Computed values

We ran r²SCAN on a neutral titanium-on-copper antisite (Ti_Cu) (4-fold site) in Cu₃Ti₃S₈ (space group R-3m, rhombohedral) (28 atoms/cell) and found that its density of states N(E) averaged over approximately EF ± 0.4 eV is 0.455 states/eV per atom.
We ran rev-vdW-DF2 on CuTa₂S₄ (space group P3m1, trigonal) and found that its density of states N(E) averaged over approximately EF ± 0.4 eV is 0.409 states/eV per atom.